Computed values

tetragonal Hf2Pt12AlGa [I4/mmm] was studied in PBEsol, where its longitudinal wave speed c_L in a polycrystal equals 4.479 km/s, its transverse acoustic velocity v_T in polycrystalline form equals 2.262 km/s and its θ_D from elastic constants equals 304.5 K.

Within PET-OMAD-S (machine-learned potential), monoclinic Sn2SiGe5C2 [Cm] is found to have a longitudinal wave speed c_L in a polycrystal of 4.949 km/s, a transverse acoustic velocity v_T in polycrystalline form of 2.647 km/s and a θ_D from elastic constants of 328.2 K.

monoclinic CaLaPtSi [Pm] was studied in PBEsol, where its longitudinal wave speed c_L in a polycrystal equals 3.781 km/s, its transverse acoustic velocity v_T in polycrystalline form equals 1.804 km/s and its θ_D from elastic constants equals 208.7 K.

Ba2AuP [Fm-3m] was studied in PET-MAD-S 1.6+D3(BJ) (machine-learned potential), where its longitudinal wave speed c_L in a polycrystal equals 3.318 km/s, its transverse acoustic velocity v_T in polycrystalline form equals 1.870 km/s and its θ_D from elastic constants equals 199.5 K.

Within MACE-MPA-0 (machine-learned potential), cubic V2WFe [Fm-3m] is found to have a longitudinal wave speed c_L in a polycrystal of 6.005 km/s, a transverse acoustic velocity v_T in polycrystalline form of 2.843 km/s and a θ_D from elastic constants of 401.0 K.

orthorhombic TiCo3Al2 [Cmmm] was studied in PBEsol, where its longitudinal wave speed c_L in a polycrystal equals 6.796 km/s, its transverse acoustic velocity v_T in polycrystalline form equals 3.647 km/s and its θ_D from elastic constants equals 533.4 K.

Within PBEsol, monoclinic Co3AgCu2 [Pm] is found to have a longitudinal wave speed c_L in a polycrystal of 5.323 km/s, a transverse acoustic velocity v_T in polycrystalline form of 2.725 km/s and a θ_D from elastic constants of 398.6 K.

Hf2CrRh [P4/mmm] was studied in PBEsol, where its longitudinal wave speed c_L in a polycrystal equals 4.548 km/s, its transverse acoustic velocity v_T in polycrystalline form equals 2.359 km/s and its θ_D from elastic constants equals 309.7 K.

monoclinic KRuPb2O6 [P2_1/c] was studied in PBEsol, where its longitudinal wave speed c_L in a polycrystal equals 3.720 km/s, its transverse acoustic velocity v_T in polycrystalline form equals 1.952 km/s and its θ_D from elastic constants equals 265.1 K.

monoclinic SrV3O8 [C2/m] was studied in PBEsol, where its longitudinal wave speed c_L in a polycrystal equals 5.454 km/s, its transverse acoustic velocity v_T in polycrystalline form equals 3.062 km/s and its θ_D from elastic constants equals 420.8 K.

cubic Cd6SnO8 [Fm-3m] was studied in PBEsol, where its longitudinal wave speed c_L in a polycrystal equals 5.055 km/s, its transverse acoustic velocity v_T in polycrystalline form equals 2.510 km/s and its θ_D from elastic constants equals 350.2 K.

Within r2SCAN, rock-salt PbTe [Fm-3m] is found to have a longitudinal wave speed c_L in a polycrystal of 3.104 km/s, a transverse acoustic velocity v_T in polycrystalline form of 1.814 km/s and a θ_D from elastic constants of 183.3 K. Experiment gives it a longitudinal speed of sound of 2.9 km/s (NaCl type), a transverse speed of sound of 1600 m/s (NaCl type) and a Debye temperature of 130 K (calorimetric).